Simulation summary

ZnS (zinc sulfide) in P3m1, trigonal ((0001)-plane biaxial strain: +1.6%) was studied in r2SCAN, where its energy relative to the unstrained cell equals 4.917 meV/atom and its mean in-plane stress, positive in tension equals 2.460 GPa.